According to GGA-PBEsol, Ta7Mo (space group Cmmm) (-0.8% (010) biaxial strain) (remark: without LO-TO splitting) has a maximum zone-center phonon frequency (no LO-TO splitting) of 203 cm⁻¹.

According to r²SCAN, Y2SbO2 (space group I4/mmm) (constrained to the Y2BiO2 lattice) (remark: without LO-TO splitting) has a maximum zone-center phonon frequency (no LO-TO splitting) of 533 cm⁻¹.